{"compound": "La4AsN2Te2", "space_group": "No. 12", "method": "r²SCAN+rVV10", "C44 [GPa]": 22.5, "C55 [GPa]": 26.2, "C66 [GPa]": 36.0, "C15 [GPa]": -1.7, "C25 [GPa]": -3.0, "C35 [GPa]": 1.5}